Calculated properties

Within r2SCAN meta-GGA, CaScAgAu [F-43m] is found to have an interband imaginary permittivity ε″ at 0.5 eV of 51, an interband imaginary permittivity ε″ at 0.75 eV of 14, an interband imaginary permittivity ε″ at 1 eV of 6.8, an interband imaginary permittivity ε″ at 1.25 eV of 5.6, an interband imaginary permittivity ε″ at 1.5 eV of 7.1 and an interband imaginary permittivity ε″ at 2 eV of 7.2.
Within r2SCAN meta-GGA, Tm8Rh5C12 [No. 12] is found to have a plasma frequency ωp of 2.19 eV, a Fermi velocity vF (rms) of 3.84 ×10⁵ m/s, a λ × ρ0 of 41.3 ×10⁻¹⁶ Ω m², a minimum plasma energy ħω_p of 1.62 eV, an ωp,max of 2.72 eV and a product of resistivity and electron mean free path along the most favourable axis of 27.2 ×10⁻¹⁶ Ω m².
HfZrMoZn [P4mm] was studied in r2SCAN meta-GGA, where its Vzz(Hf) equals 9.09 ×10²¹ V/m², its asymmetry parameter of the electric field gradient at Hf equals 0.00, its abs(CQ) for Hf equals 741 MHz, its frequency of the uppermost Hf NQR line equals 159 MHz, its Vzz(Zr) equals 3.05 ×10²¹ V/m² and its asymmetry parameter of the electric field gradient at Zr equals 0.00.
Within r2SCAN meta-GGA, V5Cr4Au [No. 123] is found to have a real part of the relative permittivity at 633 nm of 13 and a dielectric loss factor ε″ at 633 nm wavelength of 22.
Within r2SCAN meta-GGA, LaPd2In2 [No. 11] is found to have a ρλ figure of merit along the worst transport axis of 32.4 ×10⁻¹⁶ Ω m².
Within r2SCAN meta-GGA, Ba5Pt2Ag [No. 140] is found to have an unscreened plasma energy of the conduction electrons of 1.84 eV, a smallest principal Drude plasma energy ħω_p of 1.64 eV, a lowest plasmon energy of 7.40 eV, a plasmonic quality factor −ε1/ε2 at 633 nm of 0.26, a solar absorptance of an opaque sample of 46 % and a T_lum (film thickness 10 nm) of 47 %.
Within r2SCAN meta-GGA, HoCuGe [P63mc] is found to have a Bader volume averaged over Ho sites of 16.0 Å³, a Bader volume averaged over Cu sites of 16.3 Å³ and a Bader volume averaged over Ge sites of 23.0 Å³.
Within r2SCAN+rVV10, Ba3Au2P4 [No. 12] is found to have an average QTAIM charge of Ba of 1.29 e, an average QTAIM charge of Au of -0.58 e and an average QTAIM charge of P of -0.68 e.
Within r2SCAN meta-GGA, Rb2CuBrF6 [No. 139] is found to have an electron effective mass in the ab plane of 0.82 m_0.
La2IrCu3Ga4 [No. 115] was studied in r2SCAN meta-GGA, where its real part of the relative permittivity at 633 nm equals -7.4 and its dielectric loss factor ε″ at 633 nm wavelength equals 16.
HfTi3Nb [No. 2] was studied in r2SCAN meta-GGA, where its net spin moment equals 0.00 Bohr magnetons per atom.
Within r2SCAN+rVV10, BaCu2GeSe4 [I222] is found to have a nearest-neighbour Cu–Se distance of 2.30 Å, a nearest-neighbour Ge–Se distance of 2.37 Å and a nearest-neighbour Ba–Se distance of 3.35 Å.
Mg3RhPd2In3 [P-62m] was studied in r2SCAN meta-GGA, where its Vzz(In) equals -10.6 ×10²¹ V/m², its asymmetry parameter of the electric field gradient at In equals 0.40, its abs(CQ) for In equals 198 MHz and its frequency of the uppermost In NQR line equals 32.5 MHz.
Within r2SCAN meta-GGA, D03 Fe3Ni is found to have a ratio of absorption cross-section to particle volume for a small sphere suspended in water at wavelengths of 400 to 700 nm of 16 μm²/μm³ and a ratio of absorption cross-section to particle volume for a small sphere suspended in water at wavelengths of 700 to 1350 nm of 4.2 μm²/μm³.
Y5RuPt2 [No. 55] was studied in r2SCAN meta-GGA, where its hyperbolic bandwidth equals 0.00 eV and its average imaginary part of the interband relative permittivity (800–2500 nm) equals 38.
TlGeSbO4 [No. 11] was studied in r2SCAN+rVV10, where its atomic volume equals 17.0 Å³ per atom.
Within r2SCAN+rVV10, Tl3SeBr [No. 12] is found to have a distance to the convex hull of 64 meV/atom, a cohesion energy of 2.83 eV atom⁻¹, a mass per unit volume of 7.85 g/cm^3 and a formation energy with SOC of -0.513 eV atom⁻¹.
Within r2SCAN meta-GGA, Sc2CuAg [No. 123] is found to have a CIELAB lightness L* of 68, an a* coordinate in CIELAB color space of 11, a CIE b* of 7 and a CIELAB chroma C* of 13.
Rb3Co(CN)6 [No. 14] was studied in r2SCAN with spin–orbit coupling, where its valence-band spin-splitting energy equals 0.00 meV, its valence-band spin-splitting constant equals 0.00 eV Å, its conduction-band spin splitting Δc equals 0.00 meV and its conduction-band spin-splitting coefficient α equals 0.00 eV Å.
Ni2InS3 [No. 7] was studied in r2SCAN meta-GGA, where its Bader volume averaged over Ni sites equals 13.1 Å³, its Bader volume averaged over In sites equals 18.4 Å³ and its Bader volume averaged over S sites equals 23.6 Å³.
Within r2SCAN+rVV10, Tl2PbTcBr8 [P2/m] is found to have a net spin moment of 0.00 Bohr magnetons per atom.
Co2MoGa [No. 123] was studied in r2SCAN meta-GGA, where its nearest-neighbour Co–Ga distance equals 2.49 Å and its nearest-neighbour Co–Mo distance equals 2.61 Å.
Within r2SCAN meta-GGA, Ce2Re3Si5 [No. 128] is found to have a 5d-projected electron count per Ce site in the occupied bands of 2.6, a mean energy of the filled cerium 5d states measured from the Fermi level of -2.99 eV, a 4f-projected electron count per Ce site in the occupied bands of 1.1, a mean energy of the filled cerium 4f states measured from the Fermi level of -0.67 eV, a 5d-projected electron count per Re site in the occupied bands of 6.2 and a mean energy of the filled rhenium 5d states measured from the Fermi level of -2.73 eV.
Ti2V2Rh [I4/mmm] was studied in r2SCAN meta-GGA, where its unscreened plasma energy of the conduction electrons equals 3.32 eV, its lowest plasmon energy equals 10.00 eV, its plasmonic quality factor −ε1/ε2 at 633 nm equals 0.15, its solar absorptance of an opaque sample equals 38 %, its T_lum (film thickness 10 nm) equals 20 % and its average imaginary part of the interband relative permittivity (800–2500 nm) equals 55.
Within r2SCAN meta-GGA, MgZn4S5 [No. 156] is found to have a shear modulus μ of 30.8 GPa, a Young's modulus E of 81.0 GPa, a ν of 0.32, a mass per unit volume of 3.67 g/cm^3, an inverse volume compressibility of 73.5 GPa and an A^U of 0.26.
Hf4CuC3 [P63/mmc] was studied in r2SCAN meta-GGA, where its calculated E_gap with SO coupling equals 0.00 eV.
ScHf2Co [No. 63] was studied in r2SCAN meta-GGA, where its plasma frequency ωp equals 2.30 eV, its Fermi velocity vF (rms) equals 2.00 ×10⁵ m/s, its λ × ρ0 equals 20.6 ×10⁻¹⁶ Ω m², its minimum plasma energy ħω_p equals 2.20 eV, its ωp,max equals 2.41 eV and its product of resistivity and electron mean free path along the most favourable axis equals 18.7 ×10⁻¹⁶ Ω m².
Nb2Ru3Ga [No. 123] was studied in r2SCAN meta-GGA, where its net spin moment equals 0.03 Bohr magnetons per atom.
Within r2SCAN meta-GGA, Sr3Ca3Au4 [No. 38] is found to have a first-neighbor distance r(Au–Au) of 2.98 Å, a nearest-neighbour Ca–Au distance of 3.11 Å and a nearest-neighbour Sr–Au distance of 3.26 Å.
Sr4Cu2WMoO12 [No. 83] was studied in r2SCAN meta-GGA, where its m*_DOS (electrons) equals 3.3 m_0, its effective conduction band density of states (300 K) equals 1.5e+20 per cm³, its energy difference from the first conduction band to the next with the same spin equals 0.14 eV, its valence-band hole effective mass equals 1.2 m_0, its hole density-of-states effective mass equals 4.0 m_0 and its effective DOS Nv (T = 300 K) equals 2e+20 per cm³.
Within r2SCAN+U, CaZnCo2F8 [No. 65] is found to have a Vzz(Ca) of 2.94 ×10²¹ V/m², an asymmetry parameter of the electric field gradient at Ca of 0.16, an abs(CQ) for Ca of 2.90 MHz, a frequency of the uppermost Ca NQR line of 0.621 MHz, a Vzz(Zn) of 0.93 ×10²¹ V/m² and an asymmetry parameter of the electric field gradient at Zn of 0.65.
Within HSE06 hybrid DFT, Hg2SnBr6 [No. 2] is found to have a calculated minimum direct band gap of 2.62 eV, a calculated E_gap with SO coupling of 2.37 eV and a calculated lowest direct bandgap including spin-orbit interaction of 2.60 eV.